Computed values

aqueous [Bi(C6H4O2)(OH)(H2O)2] complex, roughly square pyramidal, singlet, ligand bound by 2 phenolic O; ligand, in any protonation state: catecholate by ωB97M-V/SMD//B3LYP-D4 with 12 explicit outer waters -> combined IAO charge of all outer-sphere H2O molecules -0.12 e